First-principles data

Al2Te3 (space group I41md) by PET-OMAD-S (machine-learned potential) => cell volume per atom 34.9 Å³ per atom
HgPb2S5Sn2 (space group Cm, #8), Cm order with 62% unlike pairs by GGA-PBEsol => cell volume per atom 24.6 Å³ per atom
SrCuGe (space group P63/mmc) by vdW-DF-C09 => cell volume per atom 23.0 Å³ per atom
AgAuIn5Pd5 (space group Cm, #8) by PET-OMAD-S (machine-learned potential) => cell volume per atom 20.0 Å³ per atom